Simulation summary

* V_O defect in the interface region of Si4O5N2 on Si(001), 1.5 Å from interface 1 on the amorphous Si4O5N2 side: HISS (remark: one site in one model; shallow levels aren't counted) stable charge across the gap of Si 0.00 e
* O vacancy with added 2 H near the interface of HfO2/SiO2 on Si(001), in amorphous SiO2, 0.1 Å from interface 1, where the upper (001) face of Si meets SiO2: r2SCAN (remark: one site in one model; shallow levels aren't counted) stable charge across the gap of Si 0.00 e
* O vacancy near the nitrided SiO2/Si(001) interface, 2-coordinated site (all Si) in amorphous SiO2, 5.4 Å away from interface 1: TASK (remark: one site in one model; shallow levels aren't counted) stable charge across the gap of Si 0.00 e
* vacant O site with F introduced at the defect near the boundary between HfO2 and (001)-oriented Si, in amorphous HfO2, 6.5 Å from interface 1, where the upper (001) face of Si meets HfO2: HSE06 (remark: one site in one model; shallow levels aren't counted) stable charge across the gap of Si 1 e
* N-site dangling bond with two Si back-bonds occupied by O instead of N, near the Si2N2O/Si(001) interface, 0.4 Å from interface 1 on the amorphous Si2N2O side: HSE06 (remark: one site in one model; shallow levels aren't counted) stable charge across the gap of Si 0.00 e